t-ZrO2(001) on a hexagonal Ru(10-11) substrate was studied in r2SCAN+rVV10 (remark: an idealized interface; this method failed its lab check), where its ion-clamped inverse interfacial capacitance Ci⁻¹ equals -0.7 m²/F and its interface contribution to EOT (frozen ions) equals -0.2 Å. P4/mmm MnPt(001) on Fd-3m ZnGa2O4(100) was studied in r2SCAN+rVV10 with HSE06 band edges (remark: this method failed a lab check: a barrier's change between two metals on one substrate), where its n-type Schottky barrier height equals 1.02 eV and its p-type Schottky barrier height equals 3.40 eV. Within r2SCAN with HSE06 band edges, Pt2Ga3 on InGaAs2(001) (remark: this method failed its lab check) is found to have an n-type Schottky barrier height of 0.00 eV and a p-type Schottky barrier height of 0.52 eV. Within DFT-r2SCAN, titanium in hexagonal close-packed cobalt at 600 K is found to have a free energy change per solute atom on segregation from the bulk to grain boundaries of -0.354 eV, a segregation energy at the most favorable site of -0.365 eV and a ΔV per solute atom of 4.469 Å^3. Zn in place of Ga at the interface of InAs on GaSb(001) (1.33×10¹⁴ per cm²) was studied in DFT-HSE06, where its energy difference ΔE (Ga site in the bulk-like region of GaSb minus main interfacial site) equals 0.04 eV, its energy with respect to the main interfacial site when substituting for gallium in the fourth atomic layer of GaSb equals 0.03 eV and its solute energy relative to the main interface site (substituted for Ga, second atomic layer on the GaSb side) equals 0.00 eV. Within r2SCAN with HSE06 band edges, Si(110) contacted by Ni2Si, with Hf segregated at the interface (remark: this method failed its lab check) is found to have an n-type Schottky barrier height of 0.48 eV and a p-type Schottky barrier height of 0.64 eV. Within r2SCAN+rVV10, Ti(0001) on top of TiSi2(111) (C54 structure) is found to have a metal–substrate distance of 1.54 Å. Within r2SCAN+rVV10, C54 RuAl2(001) on a cubic Rb2O(111) substrate is found to have an ideal work of separation (W_sep) of 0.56 J/m², a minimum interfacial distance of 3.39 Å and an interface dipole potential of 2.98 eV. Within r2SCAN with HSE06 band edges, Cd2SeTe(110) contacted by PtPb4 (remark: this method failed its lab check) is found to have an n-type Schottky barrier height of 0.30 eV and a p-type Schottky barrier height of 0.79 eV. Within r2SCAN+rVV10, TiN(001) on top of WSi-terminated W5Si3(110) (W5Si3 type) is found to have a separation work of 2.60 J/m², a work of adhesion (capped at twice the metal surface energy) of 2.60 J/m², a contact angle of 63 ° and a metal–substrate distance of 2.09 Å. the Zn0.375Cd0.625S0.5625Se0.4375–AlAs heterointerface, strained to GaAs (110) was studied in HSE06 + SOC (remark: this method failed a lab check: barrier for electrons), where its Ec(AlAs) - Ec(Zn0.375Cd0.625S0.5625Se0.4375) equals 0.669 eV. Within DFT-r2SCAN, LaPb3 on Ge(001) is found to have an energy per unit interface area of 0.27 J/m².